Q: What does DFT-r2SCAN give for Pd on Zn's site in wurtzite ZnO (space group P63mc) (net spin 2 μB at charge +2 and 3 μB at charge +1) (remark: a lower electronic state was found; one charge would lose its carrier to a band; from an extrapolated curve; such values missed their lab check)?
A: The reorganisation energy λ for q = +2, starting at the q = +1 equilibrium geometry is 1.29 eV.

Task: estimate the DFT-PBEsol result for NbS (space group P-6m2) (remark: not checked against measurements).
Answer: areal ballistic conductance for transport normal to the (0001) plane 1.11 ×10¹⁵ S/m², areal ballistic conductance for transport normal to the (10-10) plane 0.843 ×10¹⁵ S/m², areal ballistic conductance for transport normal to the (11-20) plane 0.848 ×10¹⁵ S/m², areal ballistic conductance for transport normal to the (10-11) plane 0.974 ×10¹⁵ S/m² and average Sharvin conductance per unit area over all plane orientations 0.943 ×10¹⁵ S/m²

Task: estimate the DFT-r2SCAN result for Cl on Al's site in Al3Li (space group Pm-3m).
Answer: ΔV_rel, 216-site supercell 12.5 Å3, d_min(defect–Li) 2.41 angstrom, off-center displacement of the Cl defect atom 0.62 angstrom and Bader charge on the Cl point-defect atom -1.04 e

Task: estimate the rev-vdW-DF2 result for C6H6 adsorbed on the Ru(0001) surface (remark: this method missed its lab check).
Answer: E_ads (negative if bound) -2.45 eV and formation energy ΔEf with respect to gaseous CH4 and H2 3.92 eV

Task: estimate the CCSD(T)//ωB97X-D3(BJ) result for the metathesis reaction CrO2Cl2 + BH3 → CrH(O)2Cl + BH2Cl in the gas phase (remark: not checked against measurements; a species has a lower, rearranged form).
Answer: ΔrH(298 K) -14.8 kJ/mol

Q: What does DFT-HSE06 give for interstitial B in 4H-SiC (space group P63mc) (in its lowest form at each charge) (remark: not checked against measurements)?
A: The E_f(strained) − E_f(unstrained) for q = +3 at EF = E_VBM, hydrostatic ΔV/V0 = -1.5% is 33 meV, the E_f(strained) − E_f(unstrained) for q = +3 at EF = E_VBM, hydrostatic ΔV/V0 = +1.5% is -34 meV, the strain-induced shift in formation energy under -2% in-plane biaxial strain on (001), q = +3, EF = E_VBM is 338 meV, the strain-induced shift in formation energy under +2% in-plane biaxial strain on (001), q = +3, EF = E_VBM is 169 meV, the change in defect formation energy at -1% strain under uniaxial stress along [100], charge state +3, Fermi level at the VBM is 222 meV and the change in defect formation energy at +1% strain under uniaxial stress along [100], charge state +3, Fermi level at the VBM is 88 meV.

Task: estimate the PBEsol ΔSCF on r²SCAN+rVV10 geometries result for a Si atom (bonded to H and 3 N) of intact adsorbed SiH(NMe2)3 on amorphous Al2O3 with 7.2 OH per nm² (coverage 0.90 per nm²) (remark: not checked against measurements; one small patch, and a learned potential made the glass; the surface is metastable, as it has a lower form).
Answer: core-level Si 2p3/2 binding-energy shift (relative to Si bonded to H and 3 N in gaseous SiH(NMe2)3) 0.82 eV

Q: What does B3LYP-D4/C-PCM give for the second reaction intermediate for cleavage of the Si–N bond in SiF3-NHSi(OH)3 (silicon nitride cluster model) by HF2⁻ in aqueous solution (3 further explicit waters, etchant at 1 mol/L, associative path; at this point: adduct)?
A: The Si–N distance to the leaving group is 1.913 angstrom.

Q: What does ωB97M-V//ωB97X-D3(BJ) give for the gas-phase dissociation GaCl2(OMe) → GaCl(OMe) + Cl (remark: not checked against measurements)?
A: The bond dissociation energy D_0 is 4.20 eV.

Task: estimate the harmonic transition-state theory on r²SCAN+rVV10//rev-vdW-DF2 result for the reaction MoO(NH2)Cl4* → MoO(HCl)(NH)Cl3* on Mo/N-terminated β-Mo2N(001) (remark: the same calculation in rev-vdW-DF2 missed its lab check on barriers; may include the slab's own magnetism).
Answer: lg(k_fwd/s⁻¹) at 200 °C -6.6, lg(k_fwd/s⁻¹) at 300 °C -3.1, lg(k_fwd/s⁻¹) at 400 °C -0.5 and log10 kr (s⁻¹) for the reverse reaction at 300 °C 5.6

Task: estimate the rev-vdW-DF2 result for a single Ir_ad on Si(111) with all top-layer Si atoms singly F-terminated (remark: the same calculation in r2SCAN+rVV10 missed its lab check on metal adatoms; it lies within the top layers, so is no ordinary adatom; an idealized termination).
Answer: adatom binding energy relative to the free atom (negative = bound) -5.971 eV

Q: What does rev-vdW-DF2 give for an ordered monolayer of the aminosilane C16H21NSi (O-H* + R-SiMe2(NMe2) → O-SiMe2R* + HNMe2, R = biphenyl-4-yl) on OH-terminated α-cristobalite SiO2(101) (single silanols, 4.9 nm⁻²) (2-molecule cell, 2.45 molecules/nm²) (remark: not checked against measurements)?
A: The monolayer formation energy per molecule from the uncoated substrate and the vapor (negative values favorable) is -1.29 eV and the ΔE_rxn per unit area (vs uncoated surface + gas, negative if exothermic) is -3.2 eV/nm².

Q: What does DFT-r2SCAN give for H on an interstitial site at the (113) twin boundary in C54-structured TiSi2 (boundary solute density of one atom per 0.72 nm², a, b and c assigned from shortest to longest axis) (remark: not checked against measurements; the fracture surfaces are metastable)?
A: The free-surface minus interface segregation energy per solute atom (Rice-Wang, negative = embrittling), with the most stable site on either fracture surface is -0.75 eV, the change in the Griffith work of interfacial separation due to the solute (most stable site on either fracture surface) is -0.17 J/m^2 and the E_seg^FS (interstitial in bulk TiSi2 → lowest-energy site on either fracture surface, negative = bound) is -1.36 eV.

Task: estimate the r²SCAN+rVV10 result for perovskite CaZrO3 ((111) film at +2% biaxial strain, space group P21/c, pseudocubic axes a ≤ b ≤ c) (remark: this method missed its lab check; r2SCAN+rVV10 missed a lab check of how strain shifts anatase's soft mode).
Answer: soft phonon frequency for polarization along a 177 cm^-1, soft TO mode frequency for E ∥ b 177 cm^-1, frequency of the c-polarised soft phonon 88 cm^-1, soft-mode fraction of the ionic dielectric constant along a 0.14, fraction of the b-axis ionic permittivity due to the soft mode 0.14 and ratio of the soft-mode dielectric strength to the ionic permittivity along c 0.64

Q: What does DFT-r2SCAN give for a Ga atom (bonded to 4 O at 1.80 to 1.95 Å) in amorphous In-Ga-Zn oxide (In:Ga:Zn = 2:3:1) (defect-free, quenched sample 1) (remark: such values missed their lab check; a learned potential made the glass)?
A: The ⁷¹Ga QCC (C_Q) is 20.0 MHz and the asymmetry ηQ of the quadrupole coupling tensor is 0.72.

Task: estimate the PBE0-D3(BJ) on r²SCAN+rVV10 geometries result for one Xe atom in amorphous hydrogenated silicon carbonitride (a-SiCN:H) containing 39 at.% hydrogen (Si36N22C28H54 model) (at the bottleneck window of one cell, a ring made up of 13 Si, 10 C and 3 N, centered 1.63 Å from the nearest atom of the guest-free glass, shortest contact r(Xe···H) = 2.60 Å) (remark: not checked against measurements; the glass is a bond-switching model).
Answer: permeation energy barrier ΔE_perm (top of the easiest pathway through the glass, with the free gas as zero) 1.25 eV and migration barrier from the lowest-energy site to the highest saddle point on the most favorable path through the glass 1.55 eV

Q: What does LC-ωPBE-D3(BJ)/SMD//B3LYP-D4 give for the aqueous cleavage of the Si-O bond of Si(CH2Cl)(OH)2-OSiH3 (a cluster model of a low-k film or a silane's monolayer) by OH⁻ (3 additional explicit H₂O, etchant at 1 mol L⁻¹, associative reaction path) (remark: this method missed its lab check; the change with temperature is unreliable)?
A: The log10 of the per-bond transition state theory rate in s⁻¹ at 80 °C in 1 M etchant is 3.6.

Q: What does ωB97X-D3(BJ) give for gaseous Ag(Me-amd)⁺ (doublet, cation of: (N,N'-dimethylacetamidinato)silver)?
A: The central atom–ligand distance d(Ag–N) is 2.342 angstrom and the N–Ag–N angle is 56 °.

Task: estimate the RPBE//r²SCAN+rVV10 result for the reaction HBr(g) → HBr(surface, split or whole) on HBr-adsorbed bixbyite In2O3(111) (3.4 HBr/nm², initially bare) (in-plane supercell area: 1.78 nm2) (remark: not checked against measurements).
Answer: integral reaction energy at this coverage, averaged from zero coverage -1.41 eV and mean ΔE_rxn from 1.7 nm⁻² up to this coverage -0.87 eV

Q: What does DFT-r2SCAN give for SnO2:Ge (P42/mnm, 6.25% of the Sn sublattice, [Ge] = 1.7×10²¹ cm⁻³) (periodic dopants in the neutral charge state, lattice vectors of the r2SCAN-relaxed undoped host, spin-orbit effects omitted) (remark: not checked against measurements)?
A: The scattering potential of the dopant for conduction electrons (product of cell volume and r.m.s. matrix element, wave vector change 0.82 Å⁻¹, 1.90 eV from the band edge) is 9 eV Å³.

Task: estimate the DFT-PBEsol result for an unsupported (11-20) film with a thickness of 0.49 nm, made of cobalt metal (Co) (space group P63/mmc) (thickness 4 ML, temperature 300 K, current direction [0001], resolved by atomic-sphere weights).
Answer: relative contribution of atomic layer 1 from the top to the ballistic conductance 24.6 % and relative contribution of atomic layer 2 from the top to the ballistic conductance 25.4 %

Task: estimate the harmonic transition-state theory on RPBE//rev-vdW-DF2 result for CH2NC* dissociation to CH2* and CN* on the mixed Ni/Si termination of NiSi(010) (b < a < c setting).
Answer: lg(k_fwd/s⁻¹) at 200 °C 2.6, lg(k_fwd/s⁻¹) at 300 °C 4.6, lg(k_fwd/s⁻¹) at 400 °C 6.0 and log₁₀(k_−1/s⁻¹), reverse step, per site with θ = 1 for each reacting adsorbate, T = 300 °C -0.8

Q: What does r²SCAN with half a core hole give for an O atom (neighbours In at 2.10 Å (which has 6 O), Ga at 2.11 Å (5 O), In at 2.16 Å (6 O), In at 2.17 Å (6 O)) in amorphous In-Ga-Zn oxide (In:Ga:Zn = 10:1:1) (defect-free, quenched sample 2, 1 eV broadening, energy scale calibrated to ZnO's measured peak) (remark: such values missed their lab check; a learned potential made the glass)?
A: The X-ray absorption onset E_onset at the O K edge (0.25 Mb criterion) is 531.77 eV, the absorption-weighted mean photon energy ⟨E⟩ at the O K edge from 528 to 548 eV is 538.69 eV, the location of the 1st of 3 maxima in the O K-edge absorption cross-section is 534.7 eV, the O K-edge XAS peak position (peak 2 of 3) is 540.0 eV and the oxygen K-edge NEXAFS peak position (3rd peak out of 3) is 544.0 eV.

Q: What does ωB97M-V/SMD//B3LYP-D4 with 12 explicit outer waters give for [Sb(C2O4)(OH)(H2O)] in water (seesaw, singlet, ligand bound by 2 carboxyl O; ligand, in any protonation state: oxalate)?
A: The combined IAO charge of all outer-sphere H2O molecules is 0.02 e.

Q: What does DFT-PBEsol give for perovskite SrTiO3 with 6 Sn for Ti in 8 formula units (one quasi-random cell, stress-free) (remark: not checked against measurements)?
A: The relative energy ΔE referenced to 0.25 perovskite SrTiO3 and 0.75 perovskite SrSnO3 is 30.3 meV per formula unit.

Q: What does DFT-PBEsol give for wurtzite AlN with Ca on 4.17% of the cation sites and Sn on 4.17% of the cation sites (stress-free, one quasi-random Al44Ca2Sn2N48 cell) (remark: not checked against measurements)?
A: The a is 3.155 angstrom and the cell parameter c is 5.038 angstrom.

Q: What does LAK ΔSCF on r²SCAN geometries give for a Ga atom (with a share of the trapped electrons; neighbours O at 1.88, 1.90 and 1.92 Å; nearest metal In at 2.58 Å; 1.55 Å from the defect) at an O vacancy holding one H (charge -1; as H on metal; the missing O was bonded to 1 In and 3 Zn; nearest metals Ga at 1.5 Å, In at 1.8 Å, Zn at 2.5 Å, Zn at 2.6 Å and Zn at 3.3 Å) in amorphous In-Ga-Zn oxide (In:Ga:Zn = 1:1:4) (remark: not checked against measurements; a learned potential made the glass; metals trap two of the electrons, and in HSE06 such forms are almost never as stable as charge +1; without the cell's charged background, about 0.2 eV higher per unit of positive charge)?
A: The Ga 2p core-level binding energy shift relative to the Ga average in the defect-free film is -0.32 eV.

Q: What does binary-encounter-Bethe (BEB) theory on Hartree-Fock orbitals with an ωB97M-V threshold give for gaseous SiO2 (name: silicon dioxide)?
A: The maximum total electron ionization cross section σ_max is 5.26 Å².

Q: What does CCSD(T)//ωB97X-D3(BJ) give for F⁺ fragment ion production via e⁻ + YF3 → YF2 + F⁺ + 2e⁻ in the gas phase (remark: not checked against measurements)?
A: The thermodynamic threshold (T = 0 K) is 24.03 eV.

Task: estimate the detailed balance with unit sticking on r²SCAN+rVV10//rev-vdW-DF2 result for Al(CH3CH(CH2)CH3)2(acac) on Al/Co-terminated CoAl(110) (acac: acetylacetonate) (remark: the same calculation in rev-vdW-DF2 missed its lab check on binding energies; the slab's lower magnetic state isn't used).
Answer: desorption rate constant at 200 °C, log10(k/s⁻¹) -3.6, desorption rate constant at 300 °C, log10(k/s⁻¹) 0.9 and desorption rate constant at 400 °C, log10(k/s⁻¹) 4.0

Task: estimate the r²SCAN (VASP) result for Al_C at the (111) intrinsic stacking fault in carbon (C) (space group Fd-3m) (q = -1, with respect to the same defect in the bulk) (remark: not checked against measurements).
Answer: segregation energy in a hexagonally stacked layer 0.3 Å from the fault centre -0.603 eV, segregation energy in a hexagonally stacked layer 1.8 Å from the fault centre -0.195 eV, segregation energy in a cubic-stacked layer 2.3 Å from the fault centre -0.353 eV, segregation energy in a cubic-stacked layer 3.9 Å from the fault centre 0.080 eV and segregation energy in a cubic-stacked layer 10.1 Å from the fault centre 0.000 eV

Task: estimate the HSE06 ΔSCF on r²SCAN geometries result for the Ga_Mg defect in B1 magnesium monoxide (charge -1, atom: Mg with 6 O at 1.95 to 2.12 Å, 4.3 Å from the defect) (remark: such values missed their lab check, which had only other elements; the frozen core may make Mg's shifts 10 to 20% too large).
Answer: Mg 2p binding energy shift with respect to the pristine bulk -0.76 eV